Calculations on ordered HgS0.4Se0.4Te0.2 [Imm2] with DFT (PBE) (remark: doubtful: it includes the strain energy of another functional's geometry) yield an E_f of -0.16 eV atom⁻¹.

With DFT (PBEsol), we obtain for a (010)-oriented film of intermetallic NiCu2 (about 11 Å thick, with Ag for the outermost Cu) a D(E) averaged from about 0.2 eV below to about 0.2 eV above E_F of 0.740 states/eV per atom and a spin polarization P close to the Fermi level of -20.80 %.